With GGA-PBE, we obtain for a neutral Li interstitial (Li_{i}) in ZnSb2O4 (P42/mbc, tetragonal) (28-atom host supercell) a maximum host-atom displacement of 0.787 angstrom.

Calculations on a neutral Sn-on-Si antisite defect (Sn_{Si}) in GeSiCSn (P63mc, hexagonal) (32-atom cell, μi = μi(pure element)) with MS2 (remark: doubtful: it includes the strain energy of another functional's geometry) yield an E_f of 1.37 eV.